1. amorphous InGaZnO4, O atom (bonded to 1 In, 1 Ga and 2 Zn; 3.23 Å from the defect) at an O vacancy holding one H (charge -1; as H on metal; the missing O was bonded to 1 In, 1 Ga and 1 Zn; nearest metals In at 1.5 Å, Ga at 1.6 Å, Ga at 2.6 Å, Ga at 3.5 Å and Ga at 3.6 Å): DFT (r2SCAN) (remark: not checked against measurements; a learned potential made the glass; the structure isn't a minimum in HSE06; metals trap two of the electrons, and in HSE06 such forms are almost never as stable as charge +1; without the cell's charged background, about 0.2 eV higher per unit of positive charge; with the core hole its sign may differ) O 1s BE shift (initial state only) vs. mean O BE of the defect-free film 0.57 eV, initial-state O 1s core-level shift (CLS) from the same atom's binding energy in the pristine structure -0.18 eV